First-principles data

cubic Cs$_{3}$PoF in Pm-3m, No. 221 by GGA-PBEsol → harmonic average of the effective mass of holes over crystal directions 0.452 m_e, G$_{H}$ 10.18 GPa, Young's modulus (Voigt–Reuss–Hill average) 25.55 GPa, c$_{11}$ 33.74 GPa, c$_{12}$ 9.25 GPa
rhombohedral Zn$_{3}$Be$_{2}$S$_{3}$Te$_{2}$ in R3m, No. 160 by HSE → calculated min. direct gap 1.498 eV, harmonic average of the effective mass of holes over crystal directions 0.310 m_e
tetragonal Hf$_{5}$S$_{4}$ in I4/m, No. 87 by HSE → V/N 19.6 Å^3/atom
orthorhombic GaFe$_{3}$N in Cmcm, No. 63 by HSE → mean density of states in a window of roughly ±0.2 eV centred on E$_{F}$ 0.228 states/eV per atom, near-E$_{F}$ spin polarization -16.90 %, maximum atom-resolved spin moment 3.233 μ_B
trigonal InScSe$_{2}$O$_{8}$ in P-3m1, No. 164 by HSE06+BSE → median of the energy distribution of optical transitions 6.335 eV
cubic MnCrHf$_{2}$ in Fm-3m, No. 225, -3% uniaxial strain along [111], other dimensions held by GGA-PBEsol → mean NN distance 2.659 Å, minimum first-shell coordination distance d$_{min}$ of Cr 2.664 Å, longest Cr–neighbour distance in the first coordination sphere 2.733 Å
rhombohedral ZnPd$_{3}$Mg$_{4}$ in R-3m, No. 166 by PET-OMat-S (machine-learned potential) → V/N 16.5 Å^3/atom
trigonal Ni$_{3}$Co$_{4}$Ag in P3m1, No. 156, -2.25% biaxial strain in the (0001) plane by GGA-PBEsol → net spin moment 1.03 μ_B/atom